First-principles data

compound & symmetry & theory & volume [Å³ per atom] \\
\hline
Ag1 Al2 Ni1 Pd2 & P3m1, trigonal & HSE & 14 \\